According to DFT (PBEsol), the point defect V_N^0 (next to 2 Nb and 4 Ti) in TiNbCN (No. 2) (32-atom supercell) has a density of states within about 0.4 eV of the Fermi level of 0.364 states/eV per atom.

Measurements on CoFe (Pm-3m) find an ordered moment of 2.8 μB (for Fe, ordered alloy, approximate, neutron diffraction and magnetization). At the DFT (PBEsol) level, CoFe (No. 166) shows a density of states within about 0.4 eV of the Fermi level of 1.199 states/eV per atom, a spin polarisation near the Fermi level of -38.27 % and a largest spin moment on one atom of 2.447 μB.

At the HSE03 level, a freestanding sheet of ordered Sn0.5Ge0.5Se0.75S1.25 (remark: doubtful) shows an ionization energy of 6.6 eV.

According to HSE06 hybrid DFT, the (010) surface of GeSi2N4 (P21/m) (5.9 Å film) has a calculated smallest direct gap of 2.837 eV.

According to PW91, Ga substituting for Si (site 1 of 2) in alpha-Si3N4 (P31c) (1 in 12) (remark: doubtful) has a net spin moment of the cell of 0.498 μB and a largest spin moment on one atom of 0.094 μB.

According to DFT (PBE), the point defect Ge_P (site 3 of 3) in ordered InP0.75As0.25 (No. 6) (1/12 substitution) has a substitution energy of 1.4 eV.

According to revPBE, the (11-20) surface of Rb2PdC2 (P-3m1) (8.0 Å film) (remark: doubtful: it includes the strain energy of another functional's geometry) has a surface energy of 0.3 J/m2.

At the DFT (PBE) level, PbSiC2 (No. 160) (biaxially strained by -1% in the ordered crystal's own (0001) plane) shows a calculated widest gap near the Fermi level of 0.490 eV and a calculated gap between filled and empty levels of 0.490 eV.

At the DFT (PBE) level, a (11-20) slab of ordered Ta0.5Nb0.5C (No. 187) (6.1 Å thick film) shows a work function of 3.8 eV.

At the DFT (PBEsol) level, the (100) surface of NbAs2 (C2/m) (12.2 Å film) shows a mean distance to the nearest neighbour of 2.610 Å, a distance between the film's outermost nuclei of 10.47 Å and a shortest distance between two atoms of 2.534 Å.

At the DFT (PBE) level, a (11-20) slab of AuYS2 (No. 156) (4.4 Å thick film) shows a distance between the film's outermost nuclei of 2.764 Å.

At the r2SCAN meta-GGA level, ordered In0.375Ga0.125Al0.5 (No. 6) (remark: doubtful: the cell and its end members may not have kept one structure) shows an energy of mixing from GaAl and InAl in the Pm structure of 9.350 meV/atom.

According to DFT (PBE), Bi substituting for Sn in SnSiO4 (P-421m) (1 in 4) (remark: doubtful: it includes the strain energy of another functional's geometry) has a substitution energy of 2.8 eV.

According to DFT (PBE), a (110) slab of ordered KCl0.5Br0.5 (No. 123) (9.8 Å thick film) has a surface energy of 0.1 J/m2.

According to BLYP, a (110) slab of Ge (No. 206) (9.8 Å slab, dangling bonds saturated with H) (remark: doubtful: it includes the strain energy of another functional's geometry) has a surface energy relative to the bulk and H2 molecules of 0.330 J/m².

According to DFT (PBEsol), a (001) slab of FeCo2Pd2 (No. 12) (10.4 Å thick film) has a mean distance to the nearest neighbour of 2.414 Å, a distance between the film's outermost nuclei of 8.835 Å and a shortest distance between two atoms of 2.333 Å.